Calculated properties

hexagonal Ca3(BO3)P (P63/mmc, #194)
functional: Boltzmann equation in r2SCAN
ratio of coherence conductivity κ_c to total lattice thermal conductivity κ_L at 300 K (BTE with the r2SCAN functional): 9.91 %
max/min LTC anisotropy at 300 K (DFT-r2SCAN + BTE): 1.15
lattice thermal conductivity along the least conductive direction at 300 K (r2SCAN): 3.18 W/(m K)
average relative linewidth ⟨Γ/ω⟩ at 300 K from the r2SCAN phonon Boltzmann equation: 2.46 %
r2SCAN BTE lattice thermal conductivity at 300 K, averaged over x, y and z: 3.33 W/(m K)

Sr3Cu4Ge4 (Immm)
functional: r2SCAN
bulk resistivity at room temperature: 32 μΩ-cm

orthorhombic MgZnS2 (Pna21, #33)
functional: DD-r2SCANH with spin-orbit coupling
computed band gap E_g: 4.9 eV

monoclinic CaReN3 (C2/c, #15)
functional: r2SCAN, without spin-orbit coupling, over all directions
average electron effective mass: 2.48 mₑ

orthorhombic BaPdS2 (Cmcm, #63)
functional: r2SCAN+rVV10
formation energy from the elements: -1.4 eV/atom

monoclinic Hf2FeSi2 (C2/m, #12)
functional: r2SCAN, with independent particles
imaginary part of the film's refractive index at 365 nm: 2.14
thin-film refractive index (n) at λ = 365 nm: 2.85

hexagonal BaZn(BO3)F (P-6, #174)
functional: r2SCAN+rVV10
magnetization M: 0.0 Bohr magnetons per atom

monoclinic Ba4Ir3C5 (C2/m, #12)
functional: r2SCAN
width of the photon-energy range with indefinite permittivity: 0.49 eV
C* value in CIELAB colour space: 1
CIELAB lightness: 65.4
colour coordinate a*: -1
CIE b*: 1
lowest plasma energy E_p over electric-field directions: 0.49 eV

cubic K2Sn2O3
functional: AMSET without the carriers' screening of phonons (r2SCAN's bands fitted to HSE06's, with spin-orbit coupling)
AMSET-calculated electron mobility μ_e at 900 K: 6 cm²/(V s)
peak n-type thermoelectric power factor S²σ at 900 K from AMSET: 15.2 μW/(cm K²)
AMSET thermopower at n = 10¹⁹ cm⁻³ and T = 900 K: -476 μV/K
ZT at optimal n-type doping (T = 900 K, assumed κ_L): 0.66
AMSET electron mobility along the second-best axis at 900 K: 6 cm²/(V s)
electron POP scattering rate at 900 K (undoped crystal): 298.9 per ps

orthorhombic CaAuIn2 (Cmcm, #63)
functional: the bands' velocities (r2SCAN, with PBEsol's spin-orbit correction)
plasma energy ħω_p (r2SCAN): 4.34 eV

WZ GaAs
functional: r2SCAN
modulus of elasticity in shear: 47 GPa
modulus of elasticity in tension: 116 GPa
measured: GaAs (F-43m): shear modulus = 48.7 GPa, Young's modulus = 118 GPa

monoclinic Li5MoO5 (C2/m, #12)
functional: r2SCAN
modulus of elasticity in shear: 71 GPa
modulus of elasticity in tension: 176 GPa